First-principles data

* (110) Ni<sub>3</sub>Fe<sub>2</sub>Mn surface (space group Pmmm), 8.1 Å thick: r2SCAN net moment 1.90 μB per atom